Calculated properties

At the r²SCAN-D4/SMD//B3LYP-D4 level, aqueous-phase Si–N bond breaking by H₃PO₄ in silicon nitride modeled by the Si(NH₂)₂(OH)-NHSiH₃ cluster (3 additional explicit water molecules, 1 M etchant, associative mechanism) (remark: this method missed its lab check; probably overstates the barrier, as another protonated group would leave first; ωB97M-V's Si-N barriers are far below those from measured etch rates) shows a Gibbs free energy barrier at 25 °C (largest rise from the reactants or any preceding minimum) of 47.2 kJ/mol.

According to r²SCAN+rVV10, the reaction MoCl5 → MoCl4* + Cl* (dissociative adsorption) on bare Ni(111) (0.83 nm² cell) (remark: this method missed its lab check on barriers) has an E_a from the adsorbed state of 0.08 eV, an E_TS − E(separated reactants) of -4.74 eV and a reverse activation barrier E_a(rev) of 0.19 eV.

At the rev-vdW-DF2 level, one Au adatom on monolayer WSe₂ stretched biaxially by 1.5% (remark: the same calculation in r2SCAN+rVV10 missed its lab check on metal adatoms) shows an adsorption energy referenced to the isolated gas-phase atom (negative if bound) of -0.873 eV.

At the RPBE level, a lone Mg adatom on stepped Au(111) at the B step (triangular microfacet) (remark: the same calculation in r2SCAN+rVV10 missed its lab check on metal adatoms) shows an E_ad at the lower side of the step edge (isolated-atom reference, negative = stable) of -2.244 eV.

At the HSE06 (partly with r²SCAN force constants) + T-matrix and Boltzmann transport level, Fe_C in β-SiC (defect charge +3, 2S = 3, off-center Fe (vacancy-interstitial-like geometry), n_def = 1×10²⁰ cm⁻³, phonon-carrier scattering not included) (remark: the same calculation in r2SCAN missed its lab check on dopants that give free carriers; leaves out scattering by the defect's spin or reorientation; from a small supercell, whose images affect the defect strongly) shows a mode-averaged phonon scattering rate at 2 THz due solely to defect-induced mass disorder of 0.18 ns⁻¹, a mode-averaged phonon scattering rate at 3 THz due solely to defect-induced mass disorder of 1.1 ns⁻¹, a mode-averaged phonon scattering rate at 4 THz due solely to defect-induced mass disorder of 4.6 ns⁻¹, a mode-averaged phonon scattering rate at 6 THz due solely to defect-induced mass disorder of 60 ns⁻¹, a mode-averaged phonon scattering rate at 8 THz due solely to defect-induced mass disorder of 120 ns⁻¹ and a mode-averaged phonon scattering rate at 12 THz due solely to defect-induced mass disorder of 45 ns⁻¹.

At the PBEsol on rescaled r²SCAN geometries level, a freestanding (100) thin film (t = 1.79 nm) of TaC in Fm3̄m, cubic (conduction along [001] at 300 K, 8 atomic planes thick) (remark: not checked against measurements) shows a ballistic conductance per unit width for a Fermi level shift of -0.2 eV of 20.3 G₀/nm, a ballistic conductance per unit width for a Fermi level shift of -0.1 eV of 20.9 G₀/nm, a ballistic conductance per unit width for a Fermi level shift of +0.1 eV of 22.6 G₀/nm and a ballistic conductance per unit width for a Fermi level shift of +0.2 eV of 23.3 G₀/nm.

At the DFT (r2SCAN) level, a Ga atom (bonded to 4 O; 4.00 Å from the defect) at an O vacancy with one H 4.1 Å away (charge +1; as H on metal; the missing O was bonded to 3 Ga; the metals nearest to the vacant site are Ga at 2.2 Å, Ga at 2.6 Å, Ga at 2.9 Å, Ga at 3.1 Å and Ga at 3.1 Å) in amorphous indium gallium oxide with an atomic In:Ga ratio of 1:5 (remark: such values missed their lab check; a learned potential made the glass) shows a NQCC C_Q for Ga-71 of 12.5 MHz and a quadrupolar asymmetry parameter η_Q of 0.59.

According to HISS, P vacancy (V_P) near the heterojunction of pseudomorphic In₀.₅Ga₀.₅P with GaAs(001) (0.7 Å deep in In₀.₅Ga₀.₅P from interface 1, site coordinated by 3 Ga and 1 In) (remark: one site in one model; one charge is only metastable; the same calculation in HSE06 missed its lab check) has an E_t − E_v (+3/+1), GaAs of -0.09 eV and an E_t − E_v (+2/+1), GaAs of -0.24 eV.

At the DD-RSH-CAM level, Gd_Zn in cubic ZnS (remark: a charge may not be stable; this method missed its lab check) shows a q_min (lowest stable charge state) of -1 e.

According to LAK on r²SCAN geometries, a Zn atom (bonded to 4 O and 1 H; to 4 O without the defect; 2.21 Å from the defect) at an O vacancy holding one H (charge +1; as H on metal; the missing O was bonded to 2 Ga and 1 Zn; nearest metals Ga at 1.8 Å, Ga at 1.9 Å, Zn at 2.6 Å, Zn at 2.9 Å and Ga at 3.3 Å) in amorphous Ga-Zn oxide (Ga:Zn = 1:1) (remark: such values missed their lab check; a learned potential made the glass) has a zinc-67 quadrupolar coupling C_Q of 17.9 MHz.

According to rev-vdW-DF2, H loss from adsorbed AlH(CH₃)₂ to give Al(CH₃)₂* and H* on the Al/Co termination of CoAl(110) after preadsorption of 6.6 CH₃/nm² (cell cross-section 0.91 nm^2) (remark: this method missed its lab check on clean surfaces' barriers) has an apparent activation energy relative to the gas-phase reactant of -1.63 eV and an E_TS(covered) − E_TS(clean), both relative to the gas phase of 0.90 eV.

According to r²SCAN+rVV10, the reaction La-O + H2 → La-H + H-O of one molecule with one La-O bond in amorphous LaAlO3 (at one 2.68 Å bond picked as typical, with the attacked La bonded to 6 O, and the leaving O to 1 Al and 3 La at angles of 92°, 100° and 141° to the bond, in the product) (remark: a learned potential made the glass; other bonds change too; the attacked bond doesn't fully break) has a La···O separation of the attacked centre and the leaving atom of 2.88 Å, a La···H separation of the attacked centre and the guest molecule's attacking atom of 2.29 Å, an attacking hydrogen–transferred hydrogen separation of 3.26 Å and a separation between the departing oxygen and the hydrogen being transferred of 0.98 Å.